HSE06+SOC predicts that holes in W2SeS3 in P-6m2 has a peak relaxation-time-normalized power factor at 300 K of 2.1 ×10¹⁰ W/(m K² s), a peak relaxation-time-normalized power factor at 600 K of 6.7 ×10¹⁰ W/(m K² s) and a peak relaxation-time-normalized power factor at 900 K of 15 ×10¹⁰ W/(m K² s). r2SCAN meta-GGA gives the 193Ir Mössbauer spectrum of KIrTeO6 in Imma a nuclear quadrupole splitting of Ir of -4.74 mm/s, a principal EFG component Vzz at the Ir site of -30.5 ×10²¹ V/m² and an asymmetry parameter η of the Ir EFG tensor of 0.24. r2SCAN+rVV10 predicts that BaCaSnSb2 in Cmc21 has a root-mean-square displacement of Ba along one axis at 298 K of 0.123 angstrom, a root-mean-square displacement of Ca along one axis at 298 K of 0.166 angstrom, a root-mean-square displacement of Sn along one axis at 298 K of 0.140 angstrom and a root-mean-square displacement of Sb along one axis at 298 K of 0.137 angstrom. r2SCAN with HSE06 band edges gives the Vac_H defect in RbZn2(HPO4)(PO4) in P-1 a zero-phonon transition energy for electron capture by the q = 0 defect of 4.25 eV. r2SCAN+rVV10 predicts that Rb2U2NpS6 in C2/m has a principal EFG component Vzz at the Rb site of -4.96 ×10²¹ V/m², an asymmetry parameter η of the Rb EFG tensor of 0.03, a magnitude of the Rb quadrupole coupling constant of 16.0 MHz and a max. NQR freq. (Rb) of 8.00 MHz. HSE06+SOC gives holes in the valence band of rubidium hexafluorotitanate in P63mc (remark: The holes are so heavy that they may hop rather than move in bands, which the calculation assumes) a 300 K Seebeck coefficient when doped to 1e+18 carriers per cubic centimeter of 860 μV K⁻¹, a 300 K Seebeck coefficient when doped to 1e+19 carriers per cubic centimeter of 662 μV K⁻¹, a 300 K Seebeck coefficient when doped to 1e+20 carriers per cubic centimeter of 464 μV K⁻¹ and a 300 K Seebeck coefficient when doped to 1e+21 carriers per cubic centimeter of 267 μV K⁻¹. r2SCAN meta-GGA predicts that euclase (BeAlSiO4(OH)) (at 300 kelvin) has a frequency at 90% cumulative lattice thermal conductivity of 246 cm⁻¹. r2SCAN+U shifted to the HSE06 gap gives SrFeO3 in P21/m a direct optical absorption coefficient α at λ = 589 nm of 19 per μm.